Calculations on an In atom (with a share of the trapped electrons; neighbours O at 2.17, 2.23, 2.29 and 2.30 Å; nearest metal Zn at 3.01 Å; 4.04 Å from the defect) at interstitial H (charge -1; as a hydroxyl; nearest metals Ga at 2.3 Å, Zn at 2.4 Å, Zn at 2.7 Å, Ga at 2.8 Å and In at 2.9 Å) in low-density amorphous InGaZnO₄ (5.53 g/cm³) with LAK ΔSCF on r2SCAN geometries (remark: not checked against measurements; a learned potential made the glass; metals trap two of the electrons, and in HSE06 such forms are almost never as stable as charge +1; without the cell's charged background, about 0.2 eV higher per unit of positive charge) yield a ΔE_B(In 3d) with respect to the pristine-film In average of -0.18 eV.